First-principles data

Ca2MnCl6 (space group Pnnm, orthorhombic) was studied in HSE06, where its theoretical least direct gap equals 5.92 eV. Ca2GaGeP (space group P2_1/m, monoclinic) was studied in HSE06, where its theoretical least direct gap equals 1.03 eV and its theoretical band gap with spin-orbit coupling equals 0.33 eV.